DFT results

Q: What does PBEsol+D3 give for BaCaMg4Bi4 (space group Cmmm) (remark: doubtful: it includes the strain energy of another functional's geometry)?
A: The ΔH_mix relative to BaMg₂Bi₂ (I4/mmm) and CaMg₂Bi₂ (I4/mmm) is 5.348 meV per atom.